Simulation summary

OH-terminated amorphous SiO2 (4.1 OH nm⁻²), reaction O-[C5H13O2Si]* + HfCl4 → O-HfCl3* + [C5H13O2Si]Cl at a full inhibitor layer of trimethoxy(propyl)silane (bound by Si(nPr)(OMe)3 + H* → SiC5H13O2* + CH4O; 2.8 per nm²), less one molecule per cell,, 1.45 nm² supercell, gas pressure 10 Pa by transition-state theory on r2SCAN+rVV10 (remark: not checked against measurements; an unconfirmed saddle; one patch of a glass that a learned potential made; the separated products may be too high; the slab has a lower form; with estimated vibrations) => log10 of the net rate per site in s⁻¹, ignoring competing reactions (150 °C) -12.0, log10 of the net rate per site in s⁻¹, ignoring competing reactions (250 °C) -8.4, log10 of the net rate per site in s⁻¹, ignoring competing reactions (350 °C) -7.1